Calculations on CaZnHf2N4 (P2/m) with r2SCAN meta-GGA yield an atomic volume of 12.6 Å³ per atom. With r2SCAN+rVV10, we obtain for PtSeO5 (#143) a calculated energy band gap of 1.42 eV.